Calculated properties

formula  symmetry  case  method  work function φ [eV]  measured
MnSb₃(110) surface  No. 204  -  DFT (r2SCAN)  4.48  -
Y₂ReC₂(101) surface  No. 62  -  r²SCAN+rVV10  3.41  -
GdNi₅(112̄0) surface  No. 191  -  DFT (r2SCAN)  4.04  -
rock-salt SnSe  Fm-3m  (311) surface  r²SCAN+rVV10  4.03  SnSe (Pnma): work function 3.9 eV
Mg₂Cu(001) surface  No. 70  -  DFT (r2SCAN)  3.62  -
CaPt5  P6/mmm  (30-31) surface  DFT (r2SCAN)  4.60  -
CrGeO₂(113̄) surface  No. 166  -  DFT (r2SCAN)  3.58  -
Lu2Co2P2N  C2/m  (40-1) surface  DFT (r2SCAN)  3.93  -
Nb(100) surface  No. 229  -  r²SCAN+D4  3.54  work function 4.02 eV (single crystal, (100) face)
Mo₃Ni(321) surface  No. 223  spin polarization neglected  DFT (r2SCAN)  4.17  -
Zr₂Ni₃(110) surface  No. 43  spin polarization neglected  DFT (r2SCAN)  3.09  -
La₂Pt₄B(101) surface  No. 12  -  DFT (r2SCAN)  3.23  -